DFT results

Crystal & Case & Method & Remark & Result \\
\hline
Ti(NMe2)4 adsorbed on W(110), with half a layer of O in threefold hollows (2×1) & adsorbed as the whole molecule, 0.88 per square nanometre & r2SCAN+rVV10 & at best metastable, as a reacted form is lower in r2SCAN+rVV10 & Q$_{Bader}$(adsorbate), net 0.24 e; ΔWF on adsorption -1.72 eV \\
Hf(CH3OH)(MeCp)2(NH2) adsorbed on Hf/N-terminated HfN(100) & - & rev-vdW-DF2 & some starts fell apart, so it may be short-lived & adsorbate net charge from Bader charge analysis -0.48 e; adsorption-induced work function shift Δφ for a surface area of 1.54 nm² per adsorbate -0.33 eV; highest harmonic wavenumber of the adsorbate 3417 1/cm \\
SiH$_{3}$N(CH$_{3}$)$_{2}$ on the CH$_{3}$O-modified NbSi$_{2}$(10$\bar{1}$2) slab (silicon termination, initial CH$_{3}$O surface density 3.9 per nm²) & simulation cell of 1.53 nm² in the surface plane & rev-vdW-DF2 & an adsorbed state may be short-lived & adsorbate net charge from Bader charge analysis -0.70 e; adsorption-induced work function shift Δφ 0.23 eV; highest harmonic wavenumber of the adsorbate 3042 1/cm \\
AlH3(N(CH3)3) adsorbed on Rh(111) precovered with 1.9 acac per nm² & 1.57 nm² cell, acac: acetylacetonate & rev-vdW-DF2 & it may split as it lands & adsorbate net charge from Bader charge analysis 1.20 e; adsorption-induced work function shift Δφ -0.96 eV; highest harmonic wavenumber of the adsorbate 3044 1/cm \\
cyclo[CH$_{2}$CH$_{2}$CHCHCH]* on Al-terminated Ni$_{2}$Al$_{3}$(10$\bar{1}$1) & - & rev-vdW-DF2 & - & adsorbate net charge from Bader charge analysis -1.95 e; adsorption-induced work function shift Δφ for a surface area of 1.21 nm² per adsorbate 0.10 eV; highest harmonic wavenumber of the adsorbate 2959 1/cm \\
Ru(cyclo[CCHCHCHCH]) adsorbed on Ru/Si-terminated CsCl-type RuSi(110) precovered with 14.4 Si per nm² & 0.97 nm² cell & rev-vdW-DF2 & the surface itself rearranges; the layer rearranges into a higher form than its reference, and a lower one may exist; an adsorbed state may be short-lived & adsorbate net charge from Bader charge analysis -1.17 e; adsorption-induced work function shift Δφ -0.46 eV; highest harmonic wavenumber of the adsorbate 3150 1/cm \\
CH2C(C)CH2 adsorbed on Al/Cu-terminated η2-CuAl(001) (axes b < c < a) & - & rev-vdW-DF2 & - & adsorbate net charge from Bader charge analysis -2.25 e; adsorption-induced work function shift Δφ for a surface area of 1.23 nm² per adsorbate 0.07 eV; highest harmonic wavenumber of the adsorbate 3060 1/cm \\
O$_{2}$ on the bare 4H-SiC(11$\bar{2}$0) surface & adsorbed as the whole molecule, 0.93 per square nanometre & r2SCAN+rVV10 & - & Q$_{Bader}$(adsorbate), net -1.38 e; adsorption-induced vacuum level shift 0.25 eV; adsorbate spin magnetic moment from Hirshfeld partitioning (absolute value) 0.00 Bohr magnetons \\